According to r2SCAN+D3(BJ)-ATM+SOC, C2H6Zn (space group P21/c) has a conduction-band effective mass of 1.09 m₀. According to SevenNet-l3i5 (machine-learned potential), Co2Fe5Pd3 (space group P2/m) (remark: without LO-TO splitting) has a highest optical phonon frequency at Γ of 290 cm-1.